Computed values

formula; system; theory; effective coordination number of Cl; mean bond length of Cl [Å]
tetragonal P42/nmc ZrO₂ in which N replaces 1.56% and Cl replaces 1.56% of the anions; unstrained Zr₃₂O₆₂NCl supercell; r²SCAN+rVV10; 3.7; 2.550